Substitutional P on the Se site in beta-gold monoselenide (1 in 18) was studied in PBE+D3(BJ), where its length of lattice vector a equals 7.563 Å, its lattice constant b equals 3.756 Å, its unit-cell parameter c equals 6.549 Å, its ⟨dNN⟩ (dopant site, 3-fold coordination) equals 2.403 Å and its volumetric strain based on volume per atom equals -2.191 %. Within GGA-PBEsol, Ti2Si3C5 (space group R3m) is found to have a length of lattice vector a of 3.163 Å and a unit-cell parameter c of 39.29 Å. Within r²SCAN, magnesium cadmium aluminum oxide (MgCdAl₄O₈) (space group F4̄3m) is found to have a length of lattice vector a of 8.244 Å. Within GGA-PBE, substitutional Ag on the Ge site in rutile germania (space group P4₂/mnm) (under -2% of biaxial strain in the (001) plane, 1 in 8) is found to have a length of lattice vector a of 4.396 Å, a unit-cell parameter c of 3.011 Å, a ⟨dNN⟩ (dopant site, 6-fold coordination) of 2.026 Å and a volumetric strain based on volume per atom of 2.081 %. Within r²SCAN, Ta₂W₂GeSi₇ (space group Cm) is found to have a length of lattice vector a of 8.008 Å, a lattice constant b of 4.607 Å, a unit-cell parameter c of 9.191 Å and a lattice parameter β (conventional cell) of 90.01 deg. Within GGA-PBEsol, indium gallium aluminum antimonide (In₂GaAlSb₄) (space group P4̄m2) is found to have a length of lattice vector a of 4.477 Å and a unit-cell parameter c of 12.64 Å. Sn substituting for Ga (site 2 of 4) in Ga2AlSb3 (space group Pm) (1 in 8) was studied in r²SCAN, where its length of lattice vector a equals 7.619 Å, its lattice constant b equals 4.400 Å, its unit-cell parameter c equals 10.72 Å, its ⟨dNN⟩ (dopant site, 4-fold coordination) equals 2.845 Å and its volumetric strain based on volume per atom equals 2.922 %. Within r²SCAN, Ge2Sb2Te5 (space group Cm) is found to have a length of lattice vector a of 13.60 Å, a lattice constant b of 6.084 Å, a unit-cell parameter c of 9.591 Å, a density ρ of 5.954 g/cm³, a mean distance to the closest neighbouring atom of 2.817 Å and a lattice parameter β (conventional cell) of 133.8 deg. Experiment gives Ge2Sb2Te5 (trigonal, P-3m1) a density of 6.441 g/cm³ (X-ray density). Within GGA-PBEsol, Ru substituting for Co in MnCoB4 (space group Pmm2) (1 in 4) is found to have a length of lattice vector a of 2.798 Å, a lattice constant b of 4.393 Å, a unit-cell parameter c of 3.791 Å, a ⟨dNN⟩ (dopant site, 8-fold coordination) of 2.143 Å and a volumetric strain based on volume per atom of 2.151 %. Substitutional Hf on the Zr site (site 2 of 2) in zirconium niobium carbide (Zr₃NbC₄) (space group R3̄m) (1 in 12) was studied in GGA-PBEsol, where its length of lattice vector a equals 3.256 Å, its unit-cell parameter c equals 31.96 Å, its ⟨dNN⟩ (dopant site, 6-fold coordination) equals 2.307 Å and its volumetric strain based on volume per atom equals -0.265 %. Within PBE+D3(BJ), substitutional vanadium on the Ta site in TaWS₂Se₂ (space group P3m1) (1 in 4) is found to have a length of lattice vector a of 3.274 Å, a unit-cell parameter c of 12.32 Å, a ⟨dNN⟩ (dopant site, 6-fold coordination) of 2.453 Å and a volumetric strain based on volume per atom of -1.219 %. hafnium germanate (space group Cmmm) was studied in GGA-PBEsol, where its length of lattice vector a equals 6.499 Å, its lattice constant b equals 6.627 Å, its unit-cell parameter c equals 3.043 Å, its density ρ equals 7.984 g/cm³, its mean distance to the closest neighbouring atom equals 1.937 Å and its separation of the closest pair of atoms equals 1.891 Å. O substituting for N (site 3 of 4) in InGa2N3 (space group R3) (8.33% O) was studied in GGA-PBE, where its length of lattice vector a equals 5.823 Å, its unit-cell parameter c equals 16.37 Å, its ⟨dNN⟩ (dopant site, 4-fold coordination) equals 2.155 Å and its volumetric strain based on volume per atom equals 1.612 %. Within GGA-PBEsol, Hf3Zr2C5 (space group R-3m) is found to have a length of lattice vector a of 3.275 Å and a unit-cell parameter c of 40.11 Å. SnSiO₄ (space group Cmmm) was studied in GGA-PBE, where its length of lattice vector a equals 6.328 Å, its lattice constant b equals 6.506 Å, its unit-cell parameter c equals 2.979 Å, its density ρ equals 5.708 g/cm³, its mean distance to the closest neighbouring atom equals 1.854 Å and its average bond length from Sn to its 6 closest atoms equals 2.059 Å. Al₄SbAs₃ (space group P4̄3m) was studied in GGA-PBE, where its length of lattice vector a equals 5.858 Å, its density ρ equals 3.754 g/cm³, its mean distance to the closest neighbouring atom equals 2.523 Å and its average bond length from Al to its 4 closest atoms equals 2.538 Å. Within r²SCAN, HZO (space group Pc) is found to have a length of lattice vector a of 5.068 Å, a lattice constant b of 5.042 Å, a unit-cell parameter c of 5.254 Å, a density ρ of 8.254 g/cm³, a mean distance to the closest neighbouring atom of 2.061 Å and a lattice parameter β (conventional cell) of 90.19 deg. Within GGA-PBEsol, BST50 (space group R3m) is found to have a length of lattice vector a of 5.584 Å and a unit-cell parameter c of 13.71 Å. Substitutional B on the N site in tungsten aluminum nitride (W₂AlN) (space group P6₃/mmc) (1 in 8) was studied in GGA-PBE, where its length of lattice vector a equals 2.858 Å, its unit-cell parameter c equals 14.77 Å, its ⟨dNN⟩ (dopant site, 6-fold coordination) equals 2.173 Å and its volumetric strain based on volume per atom equals 0.688 %. HfGeSi₂O₈ (space group I4̄m2) was studied in r²SCAN, where its length of lattice vector a equals 6.335 Å, its unit-cell parameter c equals 5.998 Å, its density ρ equals 6.005 g/cm³, its mean distance to the closest neighbouring atom equals 1.690 Å and its average bond length from Si to its 4 closest atoms equals 1.627 Å. An atomically thin sheet of hafnium zirconium sulfide (Hf₃ZrS₈) was studied in r²SCAN, where its length of lattice vector a equals 3.652 Å, its lattice constant b equals 12.65 Å, its mean distance to the closest neighbouring atom equals 2.542 Å, its thickness excluding van der Waals radii equals 2.874 Å and its average bond length from S to its 3 closest atoms equals 2.548 Å. Substitutional Ge on the N site in a sheet of boron nitride (1 in 16) was studied in GGA-PBEsol, where its length of lattice vector a equals 2.511 Å, its thickness excluding van der Waals radii equals 1.909 Å, its ⟨dNN⟩ (dopant site, 3-fold coordination) equals 2.002 Å and its relative change in area per atom equals 0.592 %. Within r²SCAN, substitutional Cr on the Ni site in nickel ditelluride (space group Pa3̄) (1 in 8) is found to have a length of lattice vector a of 6.432 Å, a ⟨dNN⟩ (dopant site, 6-fold coordination) of 2.736 Å and a volumetric strain based on volume per atom of 2.192 %. Within GGA-PBE, hcp aluminum (space group P6₃/mmc) is found to have a length of lattice vector a of 2.841 Å, a unit-cell parameter c of 4.765 Å, a density ρ of 2.690 g/cm³, a mean distance to the closest neighbouring atom of 2.841 Å and an average bond length from Al to its 12 closest atoms of 2.867 Å. Experimentally, Al (cubic, Fm-3m) has a density of 2.7 g/cm³ (293 K).